Task: estimate the r²SCAN result for orthorhombic FeNiGaAl intermetallic (Pmmm).
Answer: width of the photon-energy range with hyperbolic dispersion 0.00 eV and average interband contribution to Im(ε) in the 800–2500 nm range 48

Q: What does r²SCAN give for hexagonal Sc3NiAu2Zn3 intermetallic (P-62m)?
A: The width of the photon-energy range with hyperbolic dispersion is 0.00 eV and the average interband contribution to Im(ε) in the 800–2500 nm range is 37.

Q: What does r²SCAN give for orthorhombic Rh5In6 intermetallic (Immm)?
A: The width of the photon-energy range with hyperbolic dispersion is 0.00 eV and the average interband contribution to Im(ε) in the 800–2500 nm range is 31.

Q: What does r²SCAN give for rhombohedral SrRhCuIn intermetallic (R3m)?
A: The width of the photon-energy range with hyperbolic dispersion is 0.00 eV and the average interband contribution to Im(ε) in the 800–2500 nm range is 15.

Q: What does r²SCAN give for tetragonal Y3ZrCu4 intermetallic (P4/mmm)?
A: The width of the photon-energy range with hyperbolic dispersion is 0.00 eV and the average interband contribution to Im(ε) in the 800–2500 nm range is 39.

Q: What does r²SCAN give for trigonal SrYAu2Ga2 intermetallic (P-3m1)?
A: The width of the photon-energy range with hyperbolic dispersion is 0.00 eV and the average interband contribution to Im(ε) in the 800–2500 nm range is 16.

Q: What does r²SCAN give for tetragonal HfZnGa6 intermetallic (P4/mmm)?
A: The width of the photon-energy range with hyperbolic dispersion is 0.00 eV and the average interband contribution to Im(ε) in the 800–2500 nm range is 88.

Q: What does r²SCAN give for tetragonal Ca2NiRh3Sn4 intermetallic (P-4m2)?
A: The width of the photon-energy range with hyperbolic dispersion is 0.00 eV and the average interband contribution to Im(ε) in the 800–2500 nm range is 38.

Q: What does r²SCAN give for CaScMg4 (C2/m)?
A: The width of the photon-energy range with hyperbolic dispersion is 0.00 eV and the average interband contribution to Im(ε) in the 800–2500 nm range is 37.

Q: What does r²SCAN give for orthorhombic Sr2Rh2Cd intermetallic (Immm)?
A: The width of the photon-energy range with hyperbolic dispersion is 0.00 eV and the average interband contribution to Im(ε) in the 800–2500 nm range is 21.

Q: What does r²SCAN give for tetragonal Sc4Rh5In intermetallic (P4/mmm)?
A: The width of the photon-energy range with hyperbolic dispersion is 0.00 eV and the average interband contribution to Im(ε) in the 800–2500 nm range is 50.

Task: estimate the r²SCAN result for CaMg2In8 (C2/m).
Answer: width of the photon-energy range with hyperbolic dispersion 0.00 eV and average interband contribution to Im(ε) in the 800–2500 nm range 86